Crystal, Space group, Functional, Result
Co2HfGa, Fm-3m, r2SCAN, Ga 4p electron count per atom (filled states) 2.6; mean energy of the filled gallium 4p states measured from the Fermi level -3.61 eV
Ti2Mn2IrPtAl2, "P-4m2, no. 115", r2SCAN, Ti 3d electron count per atom (filled states) 2.9; mean energy of the filled titanium 3d states measured from the Fermi level -2.66 eV; Mn 3d electron count per atom (filled states) 5.9; mean energy of the filled manganese 3d states measured from the Fermi level -2.17 eV; Ir 5d electron count per atom (filled states) 8.0; mean energy of the filled iridium 5d states measured from the Fermi level -4.02 eV
Na4ThMo4O16, I41/a, r2SCAN, Th 6d electron count per atom (filled states) 1.3; centre of gravity of the occupied Th 6d states with respect to the top of the valence band -3.03 eV; Th 5f electron count per atom (filled states) 0.6; centre of gravity of the occupied Th 5f states with respect to the top of the valence band -1.83 eV; Mo 4d electron count per atom (filled states) 3.4; centre of gravity of the occupied Mo 4d states with respect to the top of the valence band -3.40 eV
Ca2NiGe2, "C2/m, no. 12", r2SCAN, Ni 3d electron count per atom (filled states) 8.9; mean energy of the filled nickel 3d states measured from the Fermi level -1.80 eV; Ge 4s electron count per atom (filled states) 1.6; mean energy of the filled germanium 4s states measured from the Fermi level -8.39 eV; Ge 4p electron count per atom (filled states) 3.6; mean energy of the filled germanium 4p states measured from the Fermi level -2.28 eV